We ran r2SCAN+rVV10 on Rb2LiUS4 in P2/m, #10 and found that its electrons per atom (filled shells, Rb 4p) is 6.0, its band centre from the valence band top (filled shells, Rb 4p) is -10.71 eV, its electrons per atom (filled shells, U 6d) is 2.6, its electrons per atom (filled shells, U 5f) is 2.8, its band centre from the valence band top (filled shells, U 5f) is -0.80 eV and its electrons per atom (filled shells, S 3p) is 4.7.
When SrPu2H8 in C2/m, #12 is calculated with r2SCAN, the electrons per atom (filled shells, Pu 6d) is 2.2, the band centre from the valence band top (filled shells, Pu 6d) is -3.74 eV, the electrons per atom (filled shells, Pu 5f) is 5.3, the band centre from the valence band top (filled shells, Pu 5f) is -0.77 eV, the electrons per atom (filled shells, H 1s) is 1.1 and the band centre from the valence band top (filled shells, H 1s) is -3.61 eV.
When Cd6NiO8 in Fm-3m, #225 is calculated with r2SCAN+U, the electrons per atom (filled shells, Cd 4d) is 9.9, the band centre from the valence band top (filled shells, Cd 4d) is -6.95 eV, the electrons per atom (filled shells, Ni 3d) is 8.0, the band centre from the valence band top (filled shells, Ni 3d) is -3.84 eV, the electrons per atom (filled shells, O 2p) is 5.2 and the band centre from the valence band top (filled shells, O 2p) is -2.58 eV.
We ran r2SCAN on Ca3Ni6Sb4As2 in Immm and found that its electrons per atom (filled shells, As 4s) is 1.7, its band centre from the Fermi level (filled shells, As 4s) is -12.21 eV, its electrons per atom (filled shells, As 4p) is 4.0 and its band centre from the Fermi level (filled shells, As 4p) is -4.52 eV.
When BaCa11 in P6/mmm, #191 is calculated with r2SCAN, the electrons per atom (filled shells, Ba 5p) is 6.0 and the band centre from the Fermi level (filled shells, Ba 5p) is -14.51 eV.
We ran r2SCAN on ScCo2Ga3 in Cmcm and found that its electrons per atom (filled shells, Sc 3d) is 1.8, its band centre from the Fermi level (filled shells, Sc 3d) is -2.00 eV, its electrons per atom (filled shells, Co 3d) is 8.0, its band centre from the Fermi level (filled shells, Co 3d) is -1.82 eV, its electrons per atom (filled shells, Ga 4s) is 1.1 and its band centre from the Fermi level (filled shells, Ga 4s) is -6.97 eV.
When Sr2RhPd3Sn4 in P-4m2 is calculated with r2SCAN, the electrons per atom (filled shells, Rh 4d) is 8.5, the band centre from the Fermi level (filled shells, Rh 4d) is -2.26 eV, the electrons per atom (filled shells, Pd 4d) is 9.4, the band centre from the Fermi level (filled shells, Pd 4d) is -3.33 eV, the electrons per atom (filled shells, Sn 5s) is 1.5 and the band centre from the Fermi level (filled shells, Sn 5s) is -7.56 eV.
We ran r2SCAN+rVV10 on triclinic (NH4)2Mo4O13 and found that its electrons per atom (filled shells, O 2p) is 4.7 and its band centre from the valence band top (filled shells, O 2p) is -1.99 eV.
When Hf2TiNiCu2Al3 in Amm2, #38 is calculated with r2SCAN, the electrons per atom (filled shells, Hf 5d) is 3.2, the band centre from the Fermi level (filled shells, Hf 5d) is -2.23 eV, the electrons per atom (filled shells, Ti 3d) is 2.8, the band centre from the Fermi level (filled shells, Ti 3d) is -1.53 eV, the electrons per atom (filled shells, Ni 3d) is 8.8 and the band centre from the Fermi level (filled shells, Ni 3d) is -2.53 eV.
We ran r2SCAN on Y3Rh9Sn3As2 in P-62m, #189 and found that its electrons per atom (filled shells, Y 4d) is 2.0, its band centre from the Fermi level (filled shells, Y 4d) is -3.08 eV, its electrons per atom (filled shells, Rh 4d) is 8.4, its band centre from the Fermi level (filled shells, Rh 4d) is -2.79 eV, its electrons per atom (filled shells, Sn 5s) is 1.3 and its band centre from the Fermi level (filled shells, Sn 5s) is -8.55 eV.
When C11H15N3O7 in P-1, #2 is calculated with r2SCAN+rVV10, the electrons per atom (filled shells, N 2p) is 2.5 and the band centre from the valence band top (filled shells, N 2p) is -7.25 eV.
We ran r2SCAN on LiTiCoSi in F-43m, #216 and found that its electrons per atom (filled shells, Ti 3d) is 3.1, its band centre from the valence band top (filled shells, Ti 3d) is -1.58 eV, its electrons per atom (filled shells, Co 3d) is 8.0, its band centre from the valence band top (filled shells, Co 3d) is -1.55 eV, its electrons per atom (filled shells, Si 3p) is 3.5 and its band centre from the valence band top (filled shells, Si 3p) is -3.10 eV.